PET-OMat-S+D3(BJ) (machine-learned potential) predicts that a 2D form of ZrSnS$_4$ (space group P2/m) (2-layer) has an energy of cleavage of 0.38 J/m².